{"formula": "cubic ZnNa₂H₄", "sg": "Fd3̄m", "xc": "DFT (r2SCAN)", "ρ [g cm⁻³]": 2.28}